DFT results

formula, symmetry, system, method, remark, result
Lu2ScInO, #123, -, hybrid DFT (HSE06), -, E_f -1.4 eV atom⁻¹
LaFeGe, #109, -, DFT (PBEsol), not the ground state, E_f -0.4 eV atom⁻¹
KAgSbCl6, #5, using the KAgBiCl6 cell parameters, MS1, "doubtful: the average over energy may be far from the value at the Fermi level itself, and can even change the other way", density of states within about 0.2 eV of the Fermi energy 0.604 states/eV per atom
HfPd5Al, #123, -, SevenNet-0 (machine-learned potential), -, bulk modulus 161 GPa